Simulation summary

DFT-PBE predicts that the (1 0 0) surface of orthorhombic Ga2AlNP2 (Imm2) (t_film = 7.3 Å) has a γ_surf of 0.8 J/m^2.

DFT (LDA) gives a neutral vacancy on the B sublattice (VB) in rhombohedral InBP2 (R3m) (28-atom cell, chemical potentials of the pure elements) (remark: doubtful: it includes the strain energy of another functional's geometry) a defect formation energy of -1.0 eV.